Within r2SCAN, a threefold-coordinated Si with two C and one N neighbours and an unpaired dangling bond, near the nitrided SiO2/4H-SiC(11-20) interface (0.6 Å into the 4H-SiC from interface 1, total charge 0, reaction: Si• + HF → Si-F + H) (remark: one path at one site in one model; not checked against measurements) is found to have an energy of the initial state relative to the neutral dangling bond alone and HF in the gas of -0.07 eV, an energy of the transition state relative to the neutral dangling bond alone and HF in the gas of 0.66 eV and a reaction energy from separated reactants to separated products of -0.74 eV.
Within RPBE, a Ga DB (As_2O back-bonded) near Al2O3/GaAs(001) with Ga termination (0.5 Å into the GaAs from interface 2, the lower cation-terminated (001) face of GaAs against Al2O3, total charge 0, reaction: Ga• + HF → Ga-F + H) (remark: one path at one site in one model; the released atom ends up bonded, not free; not checked against measurements) is found to have an energy of the initial state relative to the neutral dangling bond alone and HF in the gas of 0.64 eV, an energy of the transition state relative to the neutral dangling bond alone and HF in the gas of 0.73 eV and a reaction energy from separated reactants to separated products of 0.87 eV.
a Si dangling bond backed by two Si and one O near the SiO2/Si0.75Ge0.25(001) interface, with the Si0.75Ge0.25 strained to Si (0.7 Å into the Si0.75Ge0.25 from interface 2, total charge 0, reaction: Si• + HF → Si-F + H) was studied in HISS (remark: one path at one site in one model; the released atom ends up bonded, not free; not checked against measurements), where its energy of the initial state relative to the neutral dangling bond alone and HF in the gas equals 0.44 eV, its energy of the transition state relative to the neutral dangling bond alone and HF in the gas equals 1.45 eV, its energy of the final state relative to the neutral dangling bond alone and HF in the gas equals -0.30 eV and its reaction energy from separated reactants to separated products equals 0.21 eV.
an As dangling bond (backed by one As, one Ga and one In) near the interface of Al2O3 on As-terminated In0.5Ga0.5As(001) (1.4 Å into the In0.5Ga0.5As from interface 2, the lower As-terminated (001) face of In0.5Ga0.5As against Al2O3, total charge 0, reaction: among the atoms of As• + HF, a step that breaks As-H and forms As-H) was studied in HSE06 (remark: one path at one site in one model; the dangling bond's spin starts on another atom; not checked against measurements), where its energy of the initial state relative to the neutral dangling bond alone and HF in the gas equals -1.29 eV and its reaction energy from separated reactants to separated products equals 2.02 eV.
a Si DB backed by three Si atoms near the Si(001)/Al2O3 interface (0.9 Å into the Si from interface 1, the upper (001) face of Si against Al2O3, total charge 0, reaction: Si• + HF → Si-F + H) was studied in r2SCAN (remark: one path at one site in one model; the start was held apart, and is no minimum; the released atom ends up bonded, not free; the path dips below its start; not checked against measurements), where its energy of the initial state relative to the neutral dangling bond alone and HF in the gas equals -0.38 eV.
a N3≡Ga• dangling bond near the Al2O3/Al0.25Ga0.75N(0001) interface (0.9 Å into the Al0.25Ga0.75N from interface 1, the Ga face, (0001), of Al0.25Ga0.75N against Al2O3, total charge 0, reaction: Ga• + HF → Ga-F + H) was studied in RPBE (remark: one path at one site in one model; the released atom ends up bonded, not free; the reactants have a lower arrangement; not checked against measurements), where its energy of the initial state relative to the neutral dangling bond alone and HF in the gas equals 0.93 eV.
Within HSE06, a Si dangling bond (backed by three N) near the interface of Si3N4 on the polar faces of Al0.25Ga0.75N (5.1 Å into the amorphous Si3N4 from interface 2, the N face, (000-1), of Al0.25Ga0.75N against Si3N4, total charge 0, reaction: Si• + HF → Si-F + H) (remark: one path at one site in one model; the start was held apart, and is no minimum; the path dips below its start; not checked against measurements) is found to have an energy of the initial state relative to the neutral dangling bond alone and HF in the gas of -0.04 eV.
a Si dangling bond (backed by two Si and one O) near the interface of SiO2 on Si(001) (model 3) (0.7 Å into the Si from interface 2, total charge 0, reaction: Si• + HF → Si-F + H) was studied in LC-ωPBE (remark: one path at one site in one model; the released atom ends up bonded, not free; not checked against measurements), where its energy of the initial state relative to the neutral dangling bond alone and HF in the gas equals 0.47 eV, its energy of the final state relative to the neutral dangling bond alone and HF in the gas equals -0.23 eV and its reaction energy from separated reactants to separated products equals 0.18 eV.